Within HSE06-D3(BJ) on r2SCAN+rVV10 geometries, a bilayer of PtSSe (Se-Pt-S from the bottom) on H-MoTe2 in AbA AcB stacking (sites lettered from the bottom, anions in capitals, strained to a common lattice) (remark: not checked against measurements) is found to have a potential step (top vacuum minus bottom vacuum) of -811.9 mV.
Within HSE06-D3(BJ) on r2SCAN+rVV10 geometries, a SnSSe (Se-Sn-S from the bottom) on ZrSe2 bilayer in AbC CbA stacking (sites lettered from the bottom, anions in capitals, strained to a common lattice) (remark: not checked against measurements) is found to have a potential step (top vacuum minus bottom vacuum) of -248.6 mV.